DFT results

| Compound | Space group | Method | Remark | net magnetic moment μ [Bohr magnetons per atom] |
|---|---|---|---|---|
| breithauptite (NiSb) | P63/mmc | DFT (r2SCAN) | - | 0.00 |
| Ti2SiO6 | P4_2/mnm, #136 | DFT (r2SCAN) | - | 0.00 |
| AuGaSiO5 | Cm | DFT (r2SCAN) | - | 0.00 |
| Al6Ge | C222, #21 | DFT (r2SCAN) | - | 0.00 |
| Bi2ZrSnS6 | Cm, #8 | r²SCAN+rVV10 | - | 0.00 |
| La2CoSb3 | P4mm | r²SCAN+rVV10 | the magnetic order is undecided | 0.23 |
| CaZnSe2 | Pnma, #62 | DFT (r2SCAN) | - | 0.00 |
| Fe6Pd | C2/m, #12 | DFT (r2SCAN) | - | 2.46 |
| VBi3 | Cmce, #64 | r²SCAN+rVV10 | - | 0.00 |
| ZnSb2 | P-3m1, #164 | r²SCAN+D4 | - | 0.00 |
| Fe2AsN | P4/mmm, #123 | DFT (r2SCAN) | - | 0.00 |
| LiMn2FeO4 | I-42m, #121 | r²SCAN+U | - | 0.62 |